Simulation summary

[the study of a defect in DD-RSH-CAM (with r2SCAN's lattice and size correction)] K2NiF4-type Ba₂ZrO₄, zirconium self-interstitial (Zrᵢ): depth of the deepest CTL from the closest band edge (DD-RSH-CAM functional) = 1.18 eV
[r²SCAN] C40 niobium disilicide in P6₂22: area-weighted mean surface energy from the Wulff construction = 2.007 J m-2, particle flatness (Wulff model) = 1, degree of elongation of the equilibrium particle shape = 1.09, sphericity (Wulff construction) = 0.95, 5 nm particle formation energy = -0.305 eV atom⁻¹
[r2SCAN+rVV10] Ti₄CoN₂ in C2/m: mean atomic volume = 12.5 Å³ per atom
[r²SCAN] Mg₂RhCu₃ in R3̄m, (112̄6) facet: surface energy per unit area = 1.54 J m-2
[RPBE] ZrRh₃B in Pm3̄m, (111) facet: DFT-RPBE CO adsorption energy = -2.00 eV
[r²SCAN] Ru₃Os₂ZnSi₄ in P4/mmm: mean atomic volume = 12.7 Å³ per atom
[r²SCAN] Hg₂NiTeO₆ in R3̄: mass density = 9.58 g/cc, E_hull (compound itself excluded from the hull) = 44 meV per atom, E_coh = 3.31 eV atom⁻¹
[r2SCAN+rVV10] K₅P₃O₁₀ in C2/c: theoretical minimum vertical gap between the valence and conduction bands = 5.12 eV